Formula	Symmetry	Theory	Remark	Mixing energy relative to HfO2 and ZrO2 in the Pca21 structure [meV per atom]
triclinic ordered Hf0.25Zr0.75O2	#1	revPBE0	doubtful: it includes the strain energy of another functional's geometry	0.366